Calculated properties

Within HSE06, an O vacancy near the interface of amorphous ZrO2 on amorphous Al2O3 (0.3 Å into the amorphous Al2O3 from interface 2, at a site bonded to 1 Al + 2 Zr) (remark: one site in one model; one charge is only metastable; the defect moves or rebonds away from this site; not converged with the cell's size; a lower structure may be missing; this method missed its lab check) is found to have an ε(+2/+1) − E_VBM, a-ZrO₂ of 5.72 eV, an E_CBM(a-ZrO₂) − ε(+2/+1) of -0.65 eV, an ε(+2/+1) − E_VBM, a-Al₂O₃ of 5.33 eV and an E_CBM(a-Al₂O₃) − ε(+2/+1) of 0.11 eV.